When a (11-20)-oriented ordered Mg0.25Cd0.75S0.5Se0.5 surface (No. 160) (4.2 Å thin film) is calculated with hybrid DFT (HSE06), the ionization potential is 6.59 eV.
When a (100)-oriented Li5CuO4 surface (No. 12) (8.9 Å thin film) is calculated with HSEsol, the ionization potential is 6.56 eV.
We ran hybrid DFT (HSE06) on a (010)-oriented strontium tungstate surface (No. 13) (5.8 Å thin film) and found that its ionization potential is 8.08 eV.
We ran r2SCAN+rVV10 on an ultrathin sheet of MnCr2O8 (No. 147) (1 monolayer) and found that its ionization potential is 9.02 eV.
When a (001)-oriented La2GaN3 surface (No. 15) (11.9 Å thin film) is calculated with MS-B86bl, the ionization potential is 3.72 eV.
When a (100)-oriented CaLa2ThN4 surface (No. 139) (5.1 Å thin film) is calculated with HSEsol, the ionization potential is 3.09 eV.
We ran DFT (LDA) on a (010)-oriented Ba2SrWO6 surface (No. 12) (12.0 Å thin film) and found that its ionization potential is 5.24 eV.
We ran DFT (r2SCAN) on a (100)-oriented β-NaFeO2-type magnesium tin nitride surface (5.9 Å thin film) and found that its ionization potential is 5.00 eV.
When a (001)-oriented Rb2MgCl2Br2 surface (No. 139) (8.4 Å thin film) is calculated with PBEsol+D3(BJ), the ionization potential is 5.97 eV.
When an ultrathin sheet of Hf2PtSe3Te3 (No. 8) (2-layer-thick film) is calculated with rev-vdW-DF2 (remark: doubtful: the cells may differ in a second way, such as a distortion that only some of them made, so their differences needn't come from the stated change), the ionization potential is 4.93 eV.
When a (100)-oriented Bi2SSe2 surface (No. 62) (11.5 Å thin film) is calculated with r2SCAN+D3(BJ)+SOC, the ionization potential is 5.55 eV.
When the (11-20) surface of ZnAlAsS (R3m) (7.8 Å film) is calculated with N12, the ionization potential is 5.44 eV.
When an ultrathin sheet of YPSe4 (No. 2) (2-layer-thick film) is calculated with DFT (LDA), the ionization potential is 6.06 eV.
We ran DFT (LDA) on the (010) surface of Ga4N2PAs (Cm) (3.5 Å film) and found that its ionization potential is 5.51 eV.
When a (100)-oriented Rb3AuSn4 surface (No. 59) (14.1 Å thin film) is calculated with hybrid DFT (HSE06), the ionization potential is 3.29 eV.
We ran HISS+SOC on a (100)-oriented Rb2NiSb2 surface (No. 63) (7.3 Å thin film) and found that its ionization potential is 3.14 eV.